Calculated properties

GaPtTiSc in P4mm was studied in LDA, where its ΔHf equals -0.80 eV per atom.
GaSbTeO₆ in P312 was studied in r²SCAN, where its ΔHf equals -1.12 eV per atom.
CdZn4SSe4 in Imm2 was studied in PET-OMAD-S (machine-learned potential), where its ΔHf equals -0.67 eV per atom.
Within HSE06, AgTi4 in I4/mmm is found to have a ΔHf of 0.03 eV per atom.
Within r²SCAN, scheelite-type calcium molybdate in I4₁/a is found to have a ΔHf of -2.79 eV per atom. In the lab, CaMoO4 (I41/a) shows a formation enthalpy of -1541.4 kJ/mol (single crystal, 298 K).
Y₂O₂ClI in P4mm was studied in PBEsol, where its ΔHf equals -3.04 eV per atom.
Within PBEsol, Sn₂Pb₃SeTe₄ in R3m is found to have a ΔHf of -0.37 eV per atom.
Within HSE06, GaMg₂ in P6̄2m (remark: doubtful: it includes the strain energy of another functional's geometry) is found to have a ΔHf of -0.15 eV per atom. When GaMg2 (P-62c) is measured, the formation enthalpy is -35.1 kJ/mol (referred to solid Mg and solid Ga).
Pt₃Ni₄Co₂ in C2/m was studied in PET-OMat-S (machine-learned potential), where its ΔHf equals -0.01 eV per atom.
Within AM05, La3FeGe in P4mm is found to have a ΔHf of -0.22 eV per atom.
Within SevenNet-0 (machine-learned potential), Hf₂PbSnO₆ in R3m is found to have a ΔHf of -2.60 eV per atom.
Ca₆Si₂SO in C2/m was studied in PBEsol, where its ΔHf equals -1.25 eV per atom.
Be₆CdS₇ in R3m was studied in r²SCAN, where its ΔHf equals -1.11 eV per atom.
Within PBEsol+D3(BJ), AuCsTe in Cmcm is found to have a ΔHf of -0.53 eV per atom.
Within PET-OMAD-S (machine-learned potential), Hf2MoAg in Fm-3m is found to have a ΔHf of -0.05 eV per atom.
ZnCu₂SiSeSTe₂ in Cm was studied in LDA (remark: doubtful: it includes the strain energy of another functional's geometry), where its ΔHf equals -0.28 eV per atom.
Within rVV10, Ti₂ZrS₃Se₃ in P3m1 is found to have a ΔHf of -1.34 eV per atom.
NbTaAl6 in C2/m was studied in LDA (remark: doubtful: it includes the strain energy of another functional's geometry), where its ΔHf equals -0.38 eV per atom.
Al₂Y₆C in Fm3̄m was studied in revTPSS (remark: doubtful: it includes the strain energy of another functional's geometry), where its ΔHf equals -0.37 eV per atom.
CsAgC2 in P42/mmc was studied in LDA (remark: doubtful: it includes the strain energy of another functional's geometry), where its ΔHf equals 0.49 eV per atom.
W₂P₃ in P6̄m2 was studied in r²SCAN, where its ΔHf equals -0.41 eV per atom.
PbSrBa₂Te₄ in P2/m was studied in PET-MAD-S 1.6 (machine-learned potential), where its ΔHf equals -1.71 eV per atom.
PbSnGe₂ in P4̄m2 was studied in r²SCAN (remark: doubtful: it includes the strain energy of another functional's geometry), where its ΔHf equals 0.14 eV per atom.
Within SOGGA11, Ga₇P₆Sb in R3m (remark: doubtful: it includes the strain energy of another functional's geometry) is found to have a ΔHf of -0.28 eV per atom.
Ba₂SiGeO₆ in P2₁ was studied in r²SCAN, where its ΔHf equals -2.86 eV per atom.
In₂AlCo₆Sc₃ in C2/m was studied in BEEF-vdW, where its ΔHf equals -0.27 eV per atom.
Within PET-OMat-S (machine-learned potential), TiBa₂S₂Te₂ in I4/mmm is found to have a ΔHf of -1.59 eV per atom.
Be₄HgSe₂Te₃ in R3m was studied in SevenNet-0 (machine-learned potential), where its ΔHf equals -0.40 eV per atom.
ZrSc₂Al₂ in I4/mmm was studied in AM05, where its ΔHf equals -0.17 eV per atom.
SnIr₇ in Fm3̄m was studied in rVV10, where its ΔHf equals 0.03 eV per atom.
Within LDA, SnCs₂Cl₂I₂ in I4/mmm (remark: doubtful: it includes the strain energy of another functional's geometry) is found to have a ΔHf of -1.60 eV per atom.
Pt₃Cu in Pmmm was studied in PET-OMAD-S (machine-learned potential), where its ΔHf equals -0.06 eV per atom.